Simulation summary

rutile cell of 8 TiO2 formula units with 1 Ti replaced with Al and 1 H inserted interstitially, pseudomorphic (110) film on RuO2, lowest-energy arrangement identified, space group P1, parent rutile axes, a ≤ b by r2SCAN+rVV10 (remark: not checked against measurements; undoped rutile TiO2 comes out much too soft; includes local shifts around the defects) -> mean polar displacement of Ti along a 0.021 Å, mean polar displacement of Ti along b 0.019 Å, mean polar displacement of Ti along c 0.127 Å
rutile-phase TiO2 containing 1 In and 1 Ta in place of Ti atoms per 8 formula units, lowest-energy arrangement identified, zero stress, space group P1, ideal rutile cell setting with a ≤ b by DFT (PBEsol) (remark: not checked against measurements; functionals give different space groups; undoped rutile TiO2 comes out much too soft; includes local shifts around the defects) -> mean polar displacement of Ti along a 0.002 Å, mean polar displacement of Ti along b 0.049 Å, mean polar displacement of Ti along c 0.015 Å
periodic (100) heterostructure of rutile-structured TiO2 and HfO2, cation planes per layer: 1/3, stress: 0, space group: P2, axes: ideal rutile by r2SCAN+rVV10 (remark: not checked against measurements; undoped rutile TiO2 comes out much too soft) -> mean polar displacement of Ti along a 0.000 Å, mean polar displacement of Ti along b 0.000 Å, mean polar displacement of Ti along c 0.253 Å, ionic polarization from formal charges 12.1 μC/cm²
perovskite BaTiO3 with 2 Sn for Ti in 8 formula units, one quasi-random cell, stress-free, space group Cm, pseudocubic axes a ≤ b ≤ c by DFT-LDA (remark: not checked against measurements; includes local shifts around the defects) -> mean polar displacement of Ti along a 0.052 Å, mean polar displacement of Ti along b 0.052 Å, mean polar displacement of Ti along c 0.125 Å